{"compound": "B4P2AsSb", "space_group": "R3m", "system": "neutral As vacancy, 72-atom cell", "method": "GGA-PBEsol", "remark": "doubtful: the moment doesn't fit the electron count, so bands are partly filled on this k-mesh", "net spin moment of the cell [μB]": 0.889, "largest spin moment on one atom [μB]": 0.111}
{"compound": "Fe2CuAgO4", "space_group": "No. 187", "system": "neutral Cu antisite on the Fe site (CuFe), 32-atom cell", "method": "r²SCAN", "remark": "doubtful", "net spin moment of the cell [μB]": 33, "largest spin moment on one atom [μB]": 4.050}